Simulation summary

HSE06 predicts that TaNO (C2/m) has a minimum distance from O to its nearest neighbors of 1.908 Å and a longest O–neighbour distance in the first coordination sphere of 1.973 Å.
r²SCAN predicts that CaIn2SiO6 (Cc, no. 9) has a minimum distance from O to its nearest neighbors of 1.616 Å and a longest O–neighbour distance in the first coordination sphere of 2.568 Å.
r²SCAN gives Ti3VO8 (C222, no. 21) (-2.25% biaxial strain in the (100) plane, other dimensions held) (remark: doubtful: the cells may be in different spin or electronic states, so their differences needn't come from the stated change) a minimum distance from O to its nearest neighbors of 1.887 Å.
HSE06+D3 predicts that C2H4O2SSe (Pc, no. 7) has a minimum distance from O to its nearest neighbors of 1.432 Å and a longest O–neighbour distance in the first coordination sphere of 1.432 Å.
r²SCAN predicts that RuInO4 (P2_1/c, no. 14) has a minimum distance from O to its nearest neighbors of 1.916 Å and a longest O–neighbour distance in the first coordination sphere of 2.138 Å.